DFT results

Formula	Case	Functional	Remark	O 1s core-level shift (CLS) from the mean O binding energy in the pristine film [eV]
a-InGaZnO4 model prepared by cooling at 3 K/ps	O atom (neighbours In at 2.16 Å (which has 6 O), In at 2.18 Å (6 O), In at 2.19 Å (6 O); 3.76 Å from the defect) at an O vacancy (charge 0; the missing O was bonded to 2 Ga and 1 Zn; nearest metals Zn at 1.4 Å, Ga at 1.6 Å, Ga at 2.6 Å, Ga at 3.2 Å and Zn at 3.5 Å)	HSE06 ΔSCF on r2SCAN geometries	not checked against measurements; a learned potential made the glass	-0.78